1. a-InGaZnO (In:Ga:Zn = 1:1:2), Ga atom (bonded to 4 O; 3.55 Å from the defect) at an O vacancy (charge +2; the missing O was bonded to 1 In and 2 Zn; nearest metals Zn at 2.0 Å, Zn at 2.4 Å, In at 2.7 Å, Ga at 3.1 Å and Ga at 3.5 Å): LAK on r2SCAN geometries (remark: such values missed their lab check; a learned potential made the glass) C_Q(⁷¹Ga) -8.2 MHz
2. gaseous CH2NH2, name: aminomethyl radical: binary-encounter-Bethe (BEB) theory on G0W0 levels//ωB97X-D3(BJ) (remark: not checked against measurements) total ionisation cross section σ_ion for 8 eV electrons 0.118 Å², total ionisation cross section σ_ion for 10 eV electrons 0.377 Å², total ionisation cross section σ_ion for 12 eV electrons 0.632 Å², total ionisation cross section σ_ion for 15 eV electrons 1.16 Å², total ionisation cross section σ_ion for 20 eV electrons 2.30 Å², total ionisation cross section σ_ion for 30 eV electrons 4.09 Å²
3. tetragonal ZrSiO4 in I41/amd, P atom occupying a Si lattice site (P_Si), N↑ − N↓ equivalent to 1 μB at q = -2 and 0 μB at q = -3, higher-lying local minimum at q = -3: DD-r2SCAN (remark: one charge is never the lowest (negative U); a lower electronic state was found; such values missed their lab check) spectral width of the emission at T = 0 K (h⁺ capture, initial q = -3) 0.57 eV
4. 2H-AlN, Zn atom occupying an Al lattice site next to a Li atom occupying an Al lattice site (Zn_Al–Li_Al), most stable geometry for each charge state: DD-r2SCAN (remark: the pair may not be bound; not checked against measurements) V_rel (q = -2, E_F = VBM) 8.0 Å^3, Ω_rel for q = -2 with E_F at the conduction-band minimum -6.0 Å^3, ∂E^f/∂ε_biax, (001) plane, tensile ε > 0, q = -2, E_F = VBM -428 meV/%, lowest slope of formation energy vs. tensile strain among defect orientations, uniaxial stress along [100], charge -2, Fermi level at the valence band maximum -154 meV/%, max. dE_f/dε over orientations (uniaxial stress ∥ [100], tensile ε > 0, q = -2, E_F = E_VBM) -151 meV/%
5. amorphous In-Zn-O with In:Zn = 5:1, O atom (bonded to 4 In; 3.28 Å from the defect) at an O vacancy holding one H (charge +1; as H on metal; the missing O was bonded to 1 In and 2 Zn; nearest metals Zn at 1.8 Å, Zn at 1.9 Å, In at 2.0 Å, In at 3.2 Å and In at 3.7 Å): r2SCAN meta-GGA (remark: not checked against measurements; a learned potential made the glass; without the cell's charged background, about 0.2 eV higher per unit of positive charge; with the core hole its sign may differ) initial-state O 1s core-level shift (CLS) from the mean O binding energy in the defect-free film 0.12 eV, O 1s binding energy shift without final-state effects, relative to the same atom in the absence of the defect 0.15 eV
6. SiO2, recoiling Si atom, alpha-quartz lattice, 180-atom simulation box at 0 K, single 32.6 eV recoil event along [-0.41 0.18 0.24 -1] from a site 4-fold coordinated by O, 51° off head-on with a bonded neighbor, O atom 1.1 Å along and 1.2 Å off the launch line: r2SCAN molecular dynamics number of surviving O vacancies 0.00, number of surviving Si vacancies 0.00, number of surviving interstitials, off-site atoms and antisites 8, number of replacement atoms (excluding antisites) 0.00, distance between the initial and final positions of the primary knock-on atom (PKA) 2.8 Å
7. am-In2O3, O atom (bonded to 3 In; 2.86 Å from the defect) at an O vacancy holding one H (charge -1; as H on metal; the missing O was bonded to 3 In; nearest metals In at 1.7 Å, In at 1.9 Å, In at 2.2 Å, In at 3.3 Å and In at 3.7 Å): HSE06 on r2SCAN geometries (remark: such values missed their lab check; a learned potential made the glass; the structure isn't a minimum in HSE06; it may ionize in a larger cell; metals trap two of the electrons, and in HSE06 such forms are almost never as stable as charge +1) ¹⁷O quadrupolar coupling constant C_Q 5.95 MHz
8. monoclinic ZrO2 in P21/c, Si atom occupying a Zr lattice site next to a Ge atom occupying a Zr lattice site (Si_Zr–Ge_Zr), charge +1, C1 symmetry, local vibrational mode: the highest of 3, mainly a stretch of O-Si: r2SCAN meta-GGA (remark: its lab check passed, but had no case like this) vibrational frequency in the harmonic approximation 947 cm-1, harmonic wavenumber for ²⁸Si → ³⁰Si isotopic substitution at the Si atom of the defect 939 cm-1, ω_harm (¹⁶O→¹⁸O, one O at 1.64 Å from defect Si) 917 cm-1
9. rutile TiO2 with 1 Er for Ti and 1 Ta for Ti in 16 formula units, lowest arrangement found, stress-free, space group Cm, the ideal rutile cell's axes a ≤ b, single domain at 0 K and fixed strain: DFT-LDA (remark: the same calculation in r2SCAN+rVV10 missed its lab check; the rutile cell can't hold a distortion that may lower it; a very soft mode makes the permittivity uncertain along one axis; functionals disagree on how polar it is; the cell is polar, so this may be a frozen ferroelectric's response; undoped rutile TiO2 comes out much too soft) avg. static dielectric constant κ 680, zero-frequency relative permittivity along a 367, static dielectric constant along b 367, static dielectric constant along c 1310
10. oxygen vacancy near the a-Y2O3/a-SiO2 interface, 1.3 Å into the amorphous Y2O3 from interface 1, total charge 0, reaction: among the atoms of the O vacancy + H2, a step that breaks Y-O, Y-H, Y-O and Y-H and forms Y-H, Y-O, Y-H and Y-H: RPBE (remark: one path at one site in one model; an end point may not be fully relaxed; not checked against measurements) E_IS relative to neutral site + H2(g) -1.15 eV
11. amorphous Ga-Zn-O with Ga:Zn = 1:2, Zn atom (bonded to 3 O at 1.87 to 1.95 Å), no defects, quench #4: r2SCAN meta-GGA (remark: such values missed their lab check; a learned potential made the glass) ⁶⁷Zn quadrupolar coupling constant C_Q 48.4 MHz, asymmetry parameter of the nuclear quadrupole interaction 0.53
12. bare p(2×2) buckled-dimer (100) surface of silicon modified by adding 6.8 hydrogen atoms per square nanometer, recoil ejection of SiH from the surface, entire SiH fragment knocked perpendicularly away from the surface, initially held by 3 Si–Si bonds with its Si atom 1.40 Å lower than the highest atom, lateral cell area 1.18 nm², 0 K: PBEsol on r2SCAN geometries (remark: the same calculation in r2SCAN missed its lab check on differences between elements' cohesive energies) energy to remove a neutral SiH fragment to infinity without any relaxation 7.16 eV